{"compound": "Li8TiSnO8", "space_group": "Amm2", "method": "hybrid DFT (HSE06)", "remark": "doubtful", "directionally averaged hole effective mass (harmonic mean) [m₀]": 1.888}
{"compound": "Y2CoWO6", "space_group": "R-3", "system": "on the lattice of Y2CoCrO6", "method": "hybrid DFT (HSE06)", "magnetization M [μB/atom]": 0.30}